formula	case	method	remark	quadrupole coupling C_Q of ¹⁷O [MHz]
glassy InGaZnO4	O atom (bonded to 1 In, 1 Ga and 1 Zn; 3.51 Å from the defect) at an O vacancy (charge 0; the missing O was bonded to 3 In and 1 Zn; nearest metals In at 1.5 Å, In at 2.0 Å, In at 2.4 Å, Zn at 2.5 Å and Zn at 3.1 Å)	HSE06 on r2SCAN geometries	such values missed their lab check; a learned potential made the glass	-3.88